Simulation summary

According to PBEsol on HSE06 geometries, F_{C} in cubic diamond (carbon) (q = 0, S = 3/2, approximately C_3v symmetry) (remark: such values missed their lab check; a state with opposed spins is lower; not HSE06's ground state; not corrected for spin contamination) has an electron spin dipole-dipole part of the fine-structure parameter D of 1933 MHz and an unsigned ZFS E value (electron spin dipolar term only) of 0.00 MHz.